Computed values

r2SCAN gives SrPd3B in Imma (on the lattice of SrNi3B) a mean nearest-neighbor separation of 2.258 angstrom and an average distance from the Pd site to its 2 nearest neighbors of 2.093 angstrom.
LAK gives Al2Ga2N3As in P3m1 (-1.2% uniaxial strain along [0001]) a DOS near E_F (about ±0.2 eV) of 0.077 states/eV per atom.
PBEsol gives Cs3BiAs6Se12 in P-3 a formation energy of -0.44 eV per atom.
PET-OMAD-S (machine-learned potential) gives Cs2CuBrCl6 in I4/mmm an average volume per atom of 29.4 Å³/atom.